InAl5P3Sb3 (space group P3m1) by LDA (remark: doubtful: it includes the strain energy of another functional's geometry) => formation energy from the elements -0.25 eV/atom
chalcopyrite-type ZnSiP$_2$, -0.8% biaxial strain parallel to (001) by PET-OMat-S+D3(BJ) (machine-learned potential) => strain energy E$_s$ 1.074 meV per atom, mean biaxial stress (tension positive) -1.188 GPa